Simulation summary

Task: estimate the r²SCAN result for a neutral Fe-on-Ti antisite defect in Al3FeTi2 (P6_3/mmc) (vs. pure elements, 36 atoms/cell) (remark: doubtful).
Answer: energy of formation 1.13 eV

Q: What does r²SCAN give for a neutral Sc-on-Mg antisite defect in Ni4ScMg (F-43m) (vs. pure elements, 24 atoms/cell)?
A: The energy of formation is -0.65 eV.

Q: What does r2SCAN+rVV10 give for a neutral Ca-on-Sc antisite (site 1 of 2) in CaSc2MoO6 (R3) (40-atom cell, from the pure elements)?
A: The energy of formation is 0.84 eV.

Q: What does r²SCAN give for a neutral native Hf interstitial in ZrHf3Mg3 (P6_3/m) (vs. pure elements, 28 atoms/cell)?
A: The energy of formation is 2.39 eV.

Q: What does TM give for a neutral vacancy on the Sn sublattice (4-fold site) in Sn5Ag6 (C2/m) (silver-rich, 33 atoms/cell) (remark: doubtful: it includes the strain energy of another functional's geometry)?
A: The energy of formation is 1.26 eV.

Task: estimate the N12 result for a neutral vacancy on the Zr sublattice in Pd3ZrSc2 (P4/mmm) (vs. pure elements, 24 atoms/cell) (remark: doubtful: it includes the strain energy of another functional's geometry).
Answer: energy of formation 2.27 eV

Q: What does PET-OMat-S (machine-learned potential) give for a neutral vacancy on the Si sublattice in RhV5Si2 (P-4m2) (vs. pure elements, 32 atoms/cell)?
A: The energy of formation is 4.07 eV.

Q: What does r²SCAN give for neutral H at an interstitial site in Ni5U (F-43m) (nickel-rich, 24 atoms/cell)?
A: The energy of formation is -0.02 eV.